Calculations on potassium cobalt bromide (K6Co3Br14) (P3) with r2SCAN+U+rVV10 yield a ⟨q_Bader⟩(K) of 0.85 e, a ⟨q_Bader⟩(Co) of 1.09 e and a ⟨q_Bader⟩(Br) of -0.60 e.

With r2SCAN, we obtain for NiRhPt2 (Cmmm) a ⟨q_Bader⟩(Ni) of 0.50 e, a ⟨q_Bader⟩(Rh) of 0.13 e and a ⟨q_Bader⟩(Pt) of -0.31 e.

With r2SCAN, we obtain for the Ti-Nb-Mn compound Ti3Nb2Mn (P2_1/m) a ⟨q_Bader⟩(Ti) of 0.74 e, a ⟨q_Bader⟩(Nb) of -0.48 e and a ⟨q_Bader⟩(Mn) of -1.25 e.

Calculations on hafnium silver nitride (Hf3AgN) (Cmcm) with r2SCAN yield a ⟨q_Bader⟩(Hf) of 1.30 e, a ⟨q_Bader⟩(Ag) of -1.84 e and a ⟨q_Bader⟩(N) of -2.05 e.

Calculations on ordered SnTa0.5Nb0.5Te2 (P-6m2) with r2SCAN+rVV10 yield a ⟨q_Bader⟩(Sn) of 0.24 e, a ⟨q_Bader⟩(Ta) of 1.20 e, a ⟨q_Bader⟩(Nb) of 1.10 e and a ⟨q_Bader⟩(Te) of -0.69 e.

Calculations on ordered CoPtGe0.5Si0.5 (P4mm) with r2SCAN yield a ⟨q_Bader⟩(Co) of -0.03 e, a ⟨q_Bader⟩(Pt) of -0.62 e, a ⟨q_Bader⟩(Ge) of 0.29 e and a ⟨q_Bader⟩(Si) of 1.00 e.

Calculations on palladium titanium silicide (Pd2TiSi) (Cmcm) with r2SCAN yield a ⟨q_Bader⟩(Pd) of -0.88 e, a ⟨q_Bader⟩(Ti) of 1.51 e and a ⟨q_Bader⟩(Si) of 0.25 e.

Calculations on the Nb-W-Ir compound Nb6WIr (Amm2) with r2SCAN yield a ⟨q_Bader⟩(Nb) of 0.46 e, a ⟨q_Bader⟩(W) of -0.83 e and a ⟨q_Bader⟩(Ir) of -1.93 e.

With r2SCAN, we obtain for Y2CuSi (P21/m) a ⟨q_Bader⟩(Y) of 1.54 e, a ⟨q_Bader⟩(Cu) of -1.28 e and a ⟨q_Bader⟩(Si) of -1.80 e.

With r2SCAN, we obtain for Ca3Cu2In9 (Immm) a ⟨q_Bader⟩(Ca) of 1.36 e, a ⟨q_Bader⟩(Cu) of -0.37 e and a ⟨q_Bader⟩(In) of -0.37 e.

With r2SCAN, we obtain for TiMoN (P4/nmm) a ⟨q_Bader⟩(Ti) of 1.74 e, a ⟨q_Bader⟩(Mo) of 0.02 e and a ⟨q_Bader⟩(N) of -1.77 e.

With r2SCAN, we obtain for the Y-Ni-Al compound Y3Ni3Al8 (C2/m) a ⟨q_Bader⟩(Y) of 1.53 e, a ⟨q_Bader⟩(Ni) of -2.45 e and a ⟨q_Bader⟩(Al) of 0.35 e.